formula, system, theory, remark, log10 of the relative uptake rate on Ru(0001) versus HfO2 at 150 °C, log10 of the relative uptake rate on Ru(0001) versus HfO2 at 250 °C, log10 of the relative uptake rate on Ru(0001) versus HfO2 at 350 °C
bare Ru(0001) versus amorphous HfO2 with 6.7 OH per nm², "initial uptake of (cyclopentadienyl)tris(dimethylamido)hafnium after the inhibitor diethyl sulfide (100 Pa; a full layer wherever it stays), precursor at 10 Pa", transition-state theory on rev-vdW-DF2//r2SCAN+rVV10 (no better than guessing on published processes), "this method missed its lab check on sticking probabilities; first steps on ideal surfaces, not a film's selectivity; one patch of a glass that a learned potential made; this approach missed its lab check on selectivity; uptake on Ru(0001) is rough", -16.0, -15.0, -14.0